First-principles data

Compound & Space group & Theory & Remark & Result \\
\hline
Bi$_4$MgO$_8$ & P1 & r²SCAN & signs depend on the cell's orientation & d$_{21}$ -11.6 pC/N; d$_{22}$ -0.4 pC/N; d$_{23}$ 6.1 pC/N; d$_{24}$ 2.0 pC/N; d$_{25}$ -86.9 pC/N; d$_{26}$ -57.8 pC/N \\
Ca$_4$BiSbO & I4mm & r²SCAN+rVV10 and r²SCAN & signs depend on the cell's orientation & d$_{15}$ -0.3 pC/N; d$_{31}$ -5.8 pC/N; d$_{33}$ 26.9 pC/N \\
ordered ZnSnSb$_{0.5}$P$_{1.5}$ & C2 & r²SCAN+rVV10 and r²SCAN & signs depend on the cell's orientation & d$_{14}$ 0.1 pC/N; d$_{16}$ -0.6 pC/N; d$_{21}$ -0.5 pC/N; d$_{22}$ 0.3 pC/N; d$_{23}$ -0.1 pC/N; d$_{25}$ 1.1 pC/N \\
Ca2CuRh3O8 & Cm & PBEsol+U & signs depend on the cell's orientation & d$_{31}$ 6.2 pC/N; d$_{32}$ -1.5 pC/N; d$_{33}$ -1.6 pC/N; d$_{35}$ 25.4 pC/N \\
Ag$_2$NiGeS$_4$ & P1 & r²SCAN and PBEsol+U & signs depend on the cell's orientation & d$_{21}$ -5.0 pC/N; d$_{22}$ 0.3 pC/N; d$_{23}$ 5.7 pC/N; d$_{24}$ 1.6 pC/N; d$_{25}$ 15.4 pC/N; d$_{26}$ -3.3 pC/N \\
AgAlSeS & Cc & r²SCAN & signs depend on the cell's orientation & d$_{31}$ -1.6 pC/N; d$_{32}$ 1.8 pC/N; d$_{33}$ 0.2 pC/N; d$_{35}$ 1.6 pC/N \\
RhSF & P3m1 & r²SCAN+rVV10 and r²SCAN & signs depend on the cell's orientation & d$_{15}$ 4.9 pC/N; d$_{22}$ 0.2 pC/N; d$_{31}$ -1.8 pC/N; d$_{33}$ -3.7 pC/N \\
CuMn$_2$InSe$_4$ & I-42m & r²SCAN+rVV10 and HSE06 & signs depend on the cell's orientation & d$_{14}$ 4.2 pC/N; d$_{36}$ 5.7 pC/N \\
Ga$_2$SeS$_2$ & Cc & r²SCAN & signs depend on the cell's orientation & d$_{31}$ -1.2 pC/N; d$_{32}$ -4.6 pC/N; d$_{33}$ 3.1 pC/N; d$_{35}$ -1.8 pC/N \\
Cs$_2$Hg$_3$I$_8$·H$_2$O & Cm & r²SCAN+rVV10 and r²SCAN & signs depend on the cell's orientation & d$_{11}$ -4.0 pC/N; d$_{12}$ 0.9 pC/N; d$_{13}$ 2.9 pC/N; d$_{15}$ -0.7 pC/N; d$_{24}$ -12.0 pC/N; d$_{26}$ 16.3 pC/N \\
BaAl$_2$SiS$_6$ & P1 & r²SCAN & signs depend on the cell's orientation & d$_{31}$ 0.8 pC/N; d$_{32}$ 0.5 pC/N; d$_{33}$ -5.8 pC/N; d$_{34}$ -11.5 pC/N; d$_{35}$ 6.5 pC/N; d$_{36}$ -5.4 pC/N \\
wurtzite-kesterite Ag$_2$ZnSiS$_4$ & - & r²SCAN & signs depend on the cell's orientation & d$_{31}$ 0.0 pC/N; d$_{32}$ -0.6 pC/N; d$_{33}$ 0.7 pC/N; d$_{35}$ 8.3 pC/N \\
SrNbAsO$_6$ & P312 & r²SCAN & signs depend on the cell's orientation & d$_{14}$ -7.7 pC/N; d$_{22}$ 3.1 pC/N \\
monoclinic Ag2ZnSnTeS3 & Cm & r²SCAN+rVV10 and r²SCAN & signs depend on the cell's orientation & d$_{31}$ 3.7 pC/N; d$_{32}$ -2.1 pC/N; d$_{33}$ -2.4 pC/N; d$_{35}$ 1.2 pC/N \\
K2FeP2O7 & P-421m & r²SCAN+U and HSE06 & signs depend on the cell's orientation & d$_{14}$ -1.4 pC/N; d$_{36}$ -4.4 pC/N \\
HgBeS$_2$ & Pna2$_1$ & r²SCAN & signs depend on the cell's orientation & d$_{15}$ 7.9 pC/N; d$_{24}$ 8.1 pC/N; d$_{31}$ 1.6 pC/N; d$_{32}$ 2.6 pC/N; d$_{33}$ -3.3 pC/N \\
ordered Cd$_{0.5}$Zn$_{0.5}$O & P-4m2 & r²SCAN & signs depend on the cell's orientation & d$_{15}$ -29.2 pC/N; d$_{31}$ -8.0 pC/N \\
AuSiP & R3m & r²SCAN & signs depend on the cell's orientation & d$_{15}$ -1.1 pC/N; d$_{22}$ 0.9 pC/N; d$_{31}$ -0.4 pC/N; d$_{33}$ 0.6 pC/N \\
alpha-cristobalite SiO2 & P41212 & r²SCAN & signs depend on the cell's orientation & d$_{14}$ 0.1 pC/N \\
Bi$_7$Ta$_3$O$_{18}$ & P1 & r²SCAN & signs depend on the cell's orientation & d$_{21}$ 5.1 pC/N; d$_{22}$ -2.6 pC/N; d$_{23}$ -1.4 pC/N; d$_{24}$ 7.3 pC/N; d$_{25}$ -8.9 pC/N; d$_{26}$ -1.8 pC/N \\
CaGa$_2$O$_4$ & Pna2$_1$ & r²SCAN & signs depend on the cell's orientation & d$_{15}$ 10.6 pC/N; d$_{24}$ 7.2 pC/N; d$_{31}$ -2.4 pC/N; d$_{32}$ 1.0 pC/N; d$_{33}$ 5.4 pC/N \\
TeO$_3$ & P6$_3$22 & r²SCAN & signs depend on the cell's orientation & d$_{14}$ 7.0 pC/N \\
Mg$_2$MnVO$_6$ & P1 & r²SCAN+U and HSE06 & signs depend on the cell's orientation & d$_{11}$ -0.9 pC/N; d$_{12}$ -0.8 pC/N; d$_{13}$ -2.5 pC/N; d$_{14}$ 11.1 pC/N; d$_{15}$ -19.4 pC/N; d$_{16}$ -8.0 pC/N \\
BaGa$_2$Se$_4$ & I422 & r²SCAN+rVV10 and r²SCAN & signs depend on the cell's orientation & d$_{14}$ -6.5 pC/N \\